DFT results

Crystal; Space group; Theory; Result
Mn3FePdNi5; Pmm2; DFT-PBEsol; "mass density 8.852 g/cm³; avg. NN distance r_NN 2.478 angstrom; length of lattice vector a 2.637 angstrom; lattice constant b 3.351 angstrom; cell parameter along the c axis 13.18 angstrom; mean bond length at the Fe site for 12-fold coordination 2.522 angstrom"
Ba₈Sb₃AsH₄; No. 107; DFT-HSE06; "mass density 5.130 g/cm³; avg. NN distance r_NN 2.834 angstrom; length of lattice vector a 7.214 angstrom; cell parameter along the c axis 19.19 angstrom; mean bond length at the Sb site for 14-fold coordination 3.756 angstrom; mean bond length at the As site for 14-fold coordination 3.718 angstrom"
Al₃GaNPAs₂; No. 8; DFT-r2SCAN; "mass density 3.883 g/cm³; avg. NN distance r_NN 2.133 angstrom; length of lattice vector a 7.510 angstrom; lattice constant b 7.499 angstrom; cell parameter along the c axis 6.448 angstrom; β (conventional cell) 125.5 °"
Ca₂LaYGa₄Si₃Ge; No. 8; DFT-r2SCAN; "mass density 4.717 g/cm³; avg. NN distance r_NN 2.626 angstrom; length of lattice vector a 19.34 angstrom; lattice constant b 4.102 angstrom; cell parameter along the c axis 7.090 angstrom; β (conventional cell) 111.4 °"
TaNi₂AlGe₂; No. 107; DFT-r2SCAN; "mass density 9.627 g/cm³; avg. NN distance r_NN 2.547 angstrom; length of lattice vector a 4.058 angstrom; cell parameter along the c axis 19.72 angstrom; mean bond length at the Al site for 4-fold coordination 2.487 angstrom; mean bond length at the Ge site for 4-fold coordination 2.510 angstrom"
CaMgMo2O8; P422; DFT-HSE06; "mass density 4.487 g/cm³; avg. NN distance r_NN 1.874 angstrom; length of lattice vector a 5.411 angstrom; cell parameter along the c axis 4.856 angstrom; mean bond length at the Ca site for 8-fold coordination 2.409 angstrom; mean bond length at the Mg site for 8-fold coordination 2.331 angstrom"
HfTi₂Cu₃Ga₃; No. 38; DFT-r2SCAN; "mass density 8.356 g/cm³; avg. NN distance r_NN 2.499 angstrom; length of lattice vector a 3.829 angstrom; lattice constant b 11.05 angstrom; cell parameter along the c axis 6.333 angstrom; mean bond length at the Hf site for 15-fold coordination 2.972 angstrom"
RbNbI₆; No. 148; DFT-PBEsol; "mass density 5.033 g/cm³; avg. NN distance r_NN 2.884 angstrom; length of lattice vector a 10.66 angstrom; cell parameter along the c axis 9.445 angstrom; mean nearest-neighbor distance d_NN(I) 2.745 angstrom"